When the etch step (*O)3Si(OH) + HF(g) + NH3(g) → (*O)3SiF + H2O(g) + NH3(g) (HF replacing OH, with NH3 as the proton's relay) on OH-terminated a-SiO2, 4.1 OH/nm² (initial d(Si–O) = 1.60, 1.63, 1.64, 1.64 Å at one Si site, 1.45 nm² supercell) is calculated with ωB97M-V//r2SCAN+rVV10 with a CCSD(T) cluster correction (remark: not checked against measurements; a proton is already shared or passed in the adsorbed state; one patch of a glass that a learned potential made; one site of one small amorphous model; the surface is metastable, as it has a lower form), the E_coads of both molecules before reaction (negative if bound) is -1.55 eV.
We ran RPBE//r2SCAN+rVV10 on the etch step (*Si)Si(OH)3 + H2O(g) + H2O(g) → *SiH + H2O(g) + Si(OH)4(g) (H2O breaking the last Si-Si back bond, with a second H2O as the proton's relay; once the site has reacted with 2 H2O) on Si(100)-(2×1), with one H on each dimer atom (1.18 nm² cell) (remark: not checked against measurements) and found that its E_coads of both molecules before reaction (negative if bound) is -0.45 eV, its energy change of reaction, separated reactants to products after desorption is -1.63 eV, its ΔE from separated reactants to adsorbed products, prior to desorption is -1.52 eV and its combined desorption energy of the two gas-phase products is -0.11 eV.
We ran rev-vdW-DF2//r2SCAN+rVV10 on the etch step (*Ge)GeF3 + HF(g) + HF(g) → *GeH + GeF4(g) + HF(g) (HF breaking the last Ge-Ge back bond, with a second HF as the proton's relay; once the site has reacted with 2 HF) on (111) surface of germanium with every outermost atom terminated by a single hydrogen atom (1.25 nm² surface cell) (remark: not checked against measurements) and found that its E_coads (both molecules before reaction, negative when bound) is -0.82 eV and its net energy change from separated reactants to separated products at the best site located is 0.35 eV.
When the etch step (*Ge)2(*GeH)Si(OH) + HF(g) + HF(g) → (*Ge)(*GeH)SiF(OH) + *GeH + HF(g) (HF breaking the Si-Ge back bond, with a second HF as the proton's relay) on dimerized Si0.5Ge0.5(100) with OH at the Si end and H at the Ge end of each dimer, on alternating sides of the row (Si site with initial bond lengths Si-O 1.66 Å and Si-Ge 2.39, 2.39, 2.46 Å, breaking the 2.39 Å bond, 1.22 nm² cell) is calculated with rev-vdW-DF2//r2SCAN+rVV10 (remark: not checked against measurements; one random arrangement of the alloy), the E_coads (both molecules before reaction, negative when bound) is -1.34 eV, the ΣE(isolated products) − ΣE(isolated reactants) is -0.57 eV, the net energy change from separated reactants to separated products at the best site located is -0.77 eV and the reaction energy before product desorption (relative to isolated reactants) is -0.89 eV.